Simulation summary

TiN (titanium nitride) [Fm-3m, cubic], free-standing [111] NW (diameter 0.94 nm), modeled as a periodic Ti27N27 cell of 54 atoms by PBEsol on rescaled r²SCAN geometries (remark: functionals differ widely on its moments) -> g(EF), electronic density of states per atom at the Fermi level 0.547 states/(eV atom)
Cu (copper) [Fm-3m, cubic], free-standing (100) slab, 0.54 nm thick,, 3 ML thick by PBEsol on rescaled r²SCAN geometries (remark: not checked against measurements) -> per-atom excess energy E_exc vs. bulk (0 K) 0.474 eV/atom, excess energy per unit nominal surface area at 0 K 1.79 J m⁻²